- PtCo2Ir in C2/m, biaxial ε_∥ = +2%, (001) plane: GGA-PBEsol (remark: doubtful) strain energy E_s 13.40 meV per atom
- AlIn2P2As in P3m1, +3% biaxial strain in (0001), no Poisson relaxation: GFN1-xTB (tight binding) strain energy E_s 19.76 meV per atom, half-trace of the in-plane stress tensor (compression negative) 4.002 GPa
- NbBiBr8 in C2/m, +1.5% biaxial strain in (001), no Poisson relaxation: PBE+D3(BJ) strain energy E_s 1.337 meV per atom, half-trace of the in-plane stress tensor (compression negative) 0.501 GPa
- ordered Hf0.25Zr0.5Ti0.25Si in Pm, +2.4% biaxial strain in (100), no Poisson relaxation: MACE-MPA-0 (machine-learned potential) strain energy E_s 21.38 meV per atom, half-trace of the in-plane stress tensor (compression negative) 7.822 GPa
- luzonite-type In0.25Ga0.75As, biaxial ε_∥ = -1.2%, (001) plane: r²SCAN (remark: doubtful: it includes the strain energy of another functional's geometry) strain energy E_s 3.194 meV per atom
- AlGa2As3 in Imm2, biaxial ε_∥ = -0.75%, (001) plane: GFN1-xTB (tight binding) strain energy E_s 0.700 meV per atom, half-trace of the in-plane stress tensor (compression negative) -0.649 GPa
- Ti3Nb2N5 in I4/mmm, uniaxial strain ∥ [100]: +3%, transverse dimensions constant: PET-OMat-S (machine-learned potential) strain energy E_s 12.24 meV per atom, axial stress under uniaxial loading (tensile positive) 12.30 GPa
- LaLuO3 in Pnma, +0.8% biaxial strain in the (010) plane: MACE-MPA-0 (machine-learned potential) strain energy E_s 1.520 meV per atom, half-trace of the in-plane stress tensor (compression negative) 2.070 GPa